Calculated properties

Formula	Symmetry	Case	Theory	Remark	Result
orthorhombic ordered Sc$_{0.25}$Ga$_{0.5}$Al$_{0.25}$N	Amm2, orthorhombic	-	PBEsol on HSE06 bands + spin-orbit coupling	-	mean mobility of electrons over crystal directions at 300 K 1062 cm²/Vs; electron mobility along the stress direction at 300 K 1102 cm²/Vs; μ$_n$ (⊥ stress, avg., 300 K) 1041 cm²/Vs; Tr(μ$_h$)/3 at T = 300 K 33.09 cm²/Vs; 300 K mobility of holes in the loading direction 11.63 cm²/Vs; mean hole mobility transverse to the applied stress at 300 K 43.82 cm²/Vs
cubic TiRh$_7$	Fm$\bar{3}$m, cubic	biaxially strained by +1% in the (001) plane	GFN1-xTB (tight binding)	without LO-TO splitting	highest phonon wavenumber at q = 0 (without LO–TO splitting) 220 1/cm
HgSb2S2Cl2	C2/m	on the lattice of HgSb2Se2Cl2	DFT-PBEsol	doubtful	mean high-frequency relative permittivity 8.636; n$_∞$ (orientational average) 2.939
rhombohedral Ga$_2$Al$_5$As$_5$Sb$_2$	R3m, rhombohedral	-	DFT-PBEsol	-	elastic constant C$_{33}$ 129.2 GPa; elastic constant C$_{44}$ 32.31 GPa; VRH Poisson's ratio 0.263; empirically estimated Vickers hardness 5.556 GPa; longitudinal acoustic velocity (polycrystalline average) 5.137 km/s; v$_t$ (polycrystal) 2.912 km/s
BaMnN3	Cmcm	-	DFT-r2SCAN	-	cell parameter a 4.163 angstrom; b lattice parameter 12.46 angstrom; c 5.645 angstrom; mass density 5.312 g/cm3; mean nearest-neighbour distance 1.778 angstrom
tetragonal MnCo$_2$Pd	P4mm, tetragonal	pressurized to 9 GPa	r2SCAN+rVV10	-	DOS near E$_F$ (about ±0.2 eV) 0.540 states/eV per atom; Fermi velocity averaged over the Fermi surface 3.749 10⁵ m/s; degree of spin polarisation around E$_F$ -49.40 %; largest on-site spin moment 3.690 μB
trigonal ordered Cd$_{0.375}$Zn$_{0.625}$S$_{0.625}$Se$_{0.375}$	P3m1, trigonal	with the lattice vectors of Mg$_3$Zn$_5$S$_5$Se$_3$	DFT-HSE06	-	theoretical minimum direct energy gap 2.276 eV
Mg4ZnSe5	R3m	-	DFT-PBEsol	without LO-TO splitting	highest phonon wavenumber at q = 0 (without LO–TO splitting) 329 1/cm
Sr3CaRh6Zn2	R3m	-	SG4	-	heat of formation -0.27 eV/atom
Cu2PbCl6	R3	-	rVV10	-	B$_0$ 18 GPa
hexagonal titanium monoselenide	P6$_3$/mmc, hexagonal	-	DFT-r2SCAN	-	wavenumber of the lowest-lying optical phonon at the Brillouin zone centre (negative if imaginary) 170.4 1/cm
tetragonal MgLa$_2$YN	P4/mmm, tetragonal	-	DFT-HSE06	-	theoretical E$_g$ 0.00 eV